First-principles data

DFT-LDA run on hexagonal Ag2O in P-3m1 finished: D(E) averaged from about 0.4 eV below to about 0.4 eV above EF = 0.564 states/eV per atom
GGA-PBE run on cubic La3GaBr3 in Pm-3m finished: D(E) averaged from about 0.4 eV below to about 0.4 eV above EF = 0.288 states/eV per atom
r²SCAN+rVV10 run on trigonal Pt2SSe2Te in P3m1, point defect P_S, on 1 of 4 sublattice sites finished: D(E) averaged from about 0.4 eV below to about 0.4 eV above EF = 0.243 states/eV per atom
GGA-PBEsol run on monoclinic W2MoSi6 in C2/m, point defect V_Si^{0} (next to 5 Si and 5 W), 27 atoms per supercell finished: D(E) averaged from about 0.4 eV below to about 0.4 eV above EF = 0.350 states/eV per atom
GGA-PBE run on Hf3CN2 in P-3m1, under +0.8% of biaxial strain in the (0001) plane ({111} on the underlying cubic axes) finished: D(E) averaged from about 0.4 eV below to about 0.4 eV above EF = 0.269 states/eV per atom
LDA+U run on triclinic Li4V2MoWO8 in P-1 finished: D(E) averaged from about 0.4 eV below to about 0.4 eV above EF = 0.362 states/eV per atom
r²SCAN+D3(BJ) run on cubic Mg3Bi in Pm-3m finished: D(E) averaged from about 0.4 eV below to about 0.4 eV above EF = 0.346 states/eV per atom
PW91 run on tetragonal Ca2AuAgSb4 in P-4m2, point defect V_Au^{0}, 32 atoms per supercell finished: D(E) averaged from about 0.4 eV below to about 0.4 eV above EF = 0.502 states/eV per atom
GGA-PBE run on trigonal SnGe4Si in P3m1, point defect Sn_Ge^{0} (next to 3 Ge and 1 Sn), 24 atoms per supercell finished: D(E) averaged from about 0.4 eV below to about 0.4 eV above EF = 0.064 states/eV per atom
GGA-PBEsol run on NbTaSi2 in Pmm2, Ga substituting for Si (next to 2 Nb, 6 Si and 4 Ta), 6.25% Ga finished: D(E) averaged from about 0.4 eV below to about 0.4 eV above EF = 0.425 states/eV per atom
GGA-PBE run on cubic TiO in Pm-3m, point defect N_O, on 1 of 12 sublattice sites finished: D(E) averaged from about 0.4 eV below to about 0.4 eV above EF = 0.681 states/eV per atom
r²SCAN run on tetragonal ThCr2Si2 in I4/mmm, point defect Zr_Th, on 1 of 5 sublattice sites finished: D(E) averaged from about 0.4 eV below to about 0.4 eV above EF = 0.486 states/eV per atom, total magnetization of the cell = 0.000 μ_B, maximum site-projected spin moment = 2.715 μ_B
r²SCAN run on monoclinic Ti2GeSi3 in C2 finished: D(E) averaged from about 0.4 eV below to about 0.4 eV above EF = 0.336 states/eV per atom
GGA-PBE run on hexagonal MoN in P63/mmc, point defect C_N, on 1 of 16 sublattice sites finished: D(E) averaged from about 0.4 eV below to about 0.4 eV above EF = 0.382 states/eV per atom
PBE+D3(BJ) run on orthorhombic NiNb2S5 in Cmcm finished: D(E) averaged from about 0.4 eV below to about 0.4 eV above EF = 0.281 states/eV per atom
r²SCAN run on tetragonal Mn2PtNi5 in P4/mmm, point defect Cu_Ni (next to 4 Mn and 8 Ni), 20% Cu doping finished: D(E) averaged from about 0.4 eV below to about 0.4 eV above EF = 0.596 states/eV per atom, spin polarization near the Fermi level = -29.16 %, total magnetization of the cell = 10.24 μ_B, maximum site-projected spin moment = 3.766 μ_B
r²SCAN run on triclinic Ti2CN in P-1, point defect V_Ti^{0} (next to 4 C and 2 N), 32 atoms per supercell finished: D(E) averaged from about 0.4 eV below to about 0.4 eV above EF = 0.213 states/eV per atom
r²SCAN run on trigonal WMoN2 in P3m1, point defect Hf_W (site 2 of 2), on 1 of 8 sublattice sites finished: D(E) averaged from about 0.4 eV below to about 0.4 eV above EF = 0.418 states/eV per atom
PBE+D3(BJ) run on monoclinic TaPt3S2Se6 in Pm, point defect V_Pt^{0} (next to 2 S, 4 Se and 2 Ta), 36 atoms per supercell finished: D(E) averaged from about 0.4 eV below to about 0.4 eV above EF = 0.267 states/eV per atom
PW91 run on monoclinic GaAl5As6 in C2/m, point defect As_i^{0}, 36 atoms per supercell finished: D(E) averaged from about 0.4 eV below to about 0.4 eV above EF = 0.224 states/eV per atom
r²SCAN+rVV10 run on orthorhombic MnOF in Pnma finished: D(E) averaged from about 0.4 eV below to about 0.4 eV above EF = 0.151 states/eV per atom, spin polarization near the Fermi level = 100 %, maximum site-projected spin moment = 3.795 μ_B
GGA-PBE run on alpha-MnTe in P63/mmc, (11-20) surface, 6.3 Å film (remark: not the ground state) finished: D(E) averaged from about 0.4 eV below to about 0.4 eV above EF = 0.669 states/eV per atom, spin polarization near the Fermi level = -6.12 %, maximum site-projected spin moment = 3.993 μ_B
revTPSS run on Ti2InC in P63/mmc, Ag substituting for In, 25% Ag finished: D(E) averaged from about 0.4 eV below to about 0.4 eV above EF = 0.490 states/eV per atom
r²SCAN run on monoclinic In2Al2Ga4As5N3 in Pm finished: D(E) averaged from about 0.4 eV below to about 0.4 eV above EF = 0.059 states/eV per atom, enthalpy of mixing ΔH_mix from the Pm end members In2Ga6As5N3 and In2Al6As5N3 = 19.85 meV/atom